formula; space group; system; functional; result
orthorhombic ZrTi₅S₈; Cmmm; -3% uniaxial strain along [001]; DFT-PBEsol; volume 16.3 Å³ per atom
cubic LiIrNiGa; F4̄3m; -; DFT-HSE06; volume 12.1 Å³ per atom
rhombohedral Bi₂S₃; R3̄m; at 2 GPa; LAK; density of states within about 0.2 eV of the Fermi level 0.129 states/eV per atom
Sc3ZnN; Cmcm; -; DFT-r2SCAN; calculated band gap 0.00 eV
CrMoAs2; Pmc21; at 12 GPa; r2SCAN-L; density of states within about 0.2 eV of the Fermi level 0.728 states/eV per atom
triclinic KHSeO₃; P1̄; -; DFT-PBEsol; mean electron mass 1.44 electron masses
rhombohedral RbIn₂TiCl₆; R3; -; HSE12s; calculated band gap 0.00 eV
tetragonal CoPt₂Ni₉; P4/mmm; -; DFT-PBEsol; "density 12.03 g/cm³; mean distance to the nearest neighbour 2.477 Å; lattice constant a 3.562 Å; lattice constant c 10.63 Å; mean distance from the Pt site to its 12 nearest neighbours 2.540 Å"